Computed values

DFT-PBEsol gives YScCu2O2Te2 in P4mm, No. 99 (remark: doubtful) a hole mass (harmonic mean over directions) of 0.427 m_e.
DFT-PBEsol predicts that Ti3Au2Ga in P4/mmm, No. 123 (cell parameters taken from Ti3Pt2Ga) has a calculated band gap of 0.00 eV.